First-principles data

(001)-oriented m-Hf0.5Zr0.5O2 (P21/c) between two tungsten (110) electrodes shorted to each other, 8 cation planes thick, ordered alloy, clamped to the polar phase's lattice, twofold axis a along the polar phase's long axis, bcc W strained to fit the film, abrupt single-domain model, at the narrower of its two interfaces
functional: r2SCAN+rVV10
remark: not checked against measurements; the film reconstructed here
areal density of O(film)–W(electrode) contacts: 12.6 per nm²
minimum O(film)–W(electrode) interatomic distance d_min: 2.03 Å
mean separation of film O and electrode W atoms in contact across the interface: 2.20 Å
areal density of Hf(film)–W(electrode) contacts: 13.9 per nm²
minimum Hf(film)–W(electrode) interatomic distance d_min: 2.81 Å
mean separation of film Hf and electrode W atoms in contact across the interface: 3.34 Å